Calculated properties

One CH4 molecule in amorphous-phase GeS2 (one amorphous cell, at the diffusion path's bottleneck, nearest atom 2.02 Å from its center in the gas-free matrix, minimum penetrant–matrix distance H–S 2.69 Å) was studied in r2SCAN+rVV10 (remark: not checked against measurements; a learned potential made the glass; the top is approximate, as no saddle converged), where its barrier to permeation (highest point of the easiest path through the glass, relative to the free gas) equals 0.60 eV, its barrier to diffusion (highest point of the easiest path through the glass, relative to the lowest site) equals 0.72 eV and its zero-point correction to the barrier to permeation equals 0.06 eV.
Within r2SCAN on r2SCAN+rVV10 geometries, one Ne atom in amorphous-phase GeSe2 (at one cell's bottleneck, in a ring of 10 Ge and 10 Se atoms, centred 2.53 Å from the nearest atom of the undisturbed glass, closest contact Ne to Se 2.77 Å) (remark: not checked against measurements; a learned potential made the glass; the top is approximate, as no saddle converged) is found to have a barrier to permeation (highest point of the easiest path through the glass, relative to the free gas) of 0.44 eV and a barrier to diffusion (highest point of the easiest path through the glass, relative to the lowest site) of 0.49 eV.
Within PBE0-D3(BJ) on r2SCAN+rVV10 geometries, one CO2 molecule in borosilicate glass with four B to 15 Si (modelled as Si30B8O72) (at one cell's bottleneck, in a ring of 8 Si, 2 B and 10 O atoms, centred 1.78 Å from the nearest atom of the undisturbed glass, closest contact C to O 2.39 Å) (remark: not checked against measurements; the glass is a bond-switching model) is found to have a barrier to permeation (highest point of the easiest path through the glass, relative to the free gas) of 1.06 eV.
Within r2SCAN on r2SCAN+rVV10 geometries, one N2 molecule in amorphous LaAlO3 (remark: not checked against measurements; a learned potential made the glass; in some cells a lower path may be missing, or the gas only turns or shifts at the saddle, or one of the path's saddles is unconfirmed, so the barrier may be too low, or what the saddle joins is unconfirmed, or the barrier is only a lower bound for its path, or the top is approximate, as no saddle converged) is found to have a barrier to permeation (highest point of the easiest path through the glass, relative to the free gas, median over 5 cells) of 3.23 eV.
One He atom in amorphous MgSiO3 (at one cell's bottleneck, in a ring of 2 Mg, 3 Si and 5 O atoms, centred 1.82 Å from the nearest atom of the undisturbed glass, closest contact He to Mg 1.88 Å) was studied in r2SCAN on r2SCAN+rVV10 geometries (remark: not checked against measurements; a learned potential made the glass), where its barrier to permeation (highest point of the easiest path through the glass, relative to the free gas) equals 0.81 eV and its barrier to diffusion (highest point of the easiest path through the glass, relative to the lowest site) equals 0.79 eV.